[G0W0 from HSE06] MnHgCu3SbO6 (P1): least direct gap within one spin by G0W0 from HSE06 = 2.05 eV, splitting of the conduction edge between the spins by G0W0 from HSE06 = 0.00 eV, band gap by G0W0 from HSE06 = 1.88 eV, splitting of the valence edge between the spins by G0W0 from HSE06 = 0.00 eV
[G0W0 from HSE06] NaCuMnGeO4 (Pc): least direct gap within one spin by G0W0 from HSE06 = 2.13 eV, splitting of the conduction edge between the spins by G0W0 from HSE06 = 0.32 eV, band gap by G0W0 from HSE06 = 2.07 eV, splitting of the valence edge between the spins by G0W0 from HSE06 = 0.06 eV